Computed values

| formula | symmetry | functional | result |
|---|---|---|---|
| YSc2Mg3 | P4/mmm | DFT (r2SCAN) | relative change in magnetic moment per unit volumetric strain, (dM/M)/(dV/V) 1.21; incompressibility K 48.6 GPa |
| Ti2CoRh | P4/mmm | DFT (r2SCAN) | ΔEf -0.60 eV/atom |
| MgAuIn2 | Cmcm | DFT (r2SCAN) | N(EF) 0.33 per eV per atom |
| LaAgAu4Ga2 | R-3m | DFT (r2SCAN) | n(Au 5d) per atom summed over filled states 9.6; band center ε_5d − EF of occupied Au states -4.76 eV; n(Ga 4s) per atom summed over filled states 1.4; band center ε_4s − EF of occupied Ga states -6.41 eV; n(Ga 4p) per atom summed over filled states 2.4; band center ε_4p − EF of occupied Ga states -3.52 eV |
| TiCoPtAl | F-43m | DFT (r2SCAN) | σ_abs/V for a small spherical nanoparticle in water at λ = 400–700 nm 8.1 μm²/μm³; σ_abs/V for a small spherical nanoparticle in water at λ = 700–1350 nm 2.9 μm²/μm³ |
| Rh4SiB | C2/c | DFT (r2SCAN) | nearest-neighbour Rh–B distance 2.11 Å; nearest-neighbour Rh–Si distance 2.37 Å |
| CsNaIrCl6 | P312 | r2SCAN+rVV10 | electron DOS effective mass 11 m_e; CB effective density of states at room temperature 9.4e+20 per cm³; CB1–CB2 separation within the CBM spin channel 2.24 eV; hole effective mass mh* 9.9 m_e; hole DOS mass mdh 9.9 m_e; effective valence band density of states (300 K) 7.9e+20 per cm³ |
| Co7Sn8 | P2/m | DFT (r2SCAN) | C46 -7.4 GPa |